Simulation summary

GaB2N2P (space group I-4m2) | DFT (PBEsol) | average volume per atom: 9.5 Å^3/atom
Ag2CuAuGa8 (space group I4/mmm) | vdW-DF-cx | average volume per atom: 18.3 Å^3/atom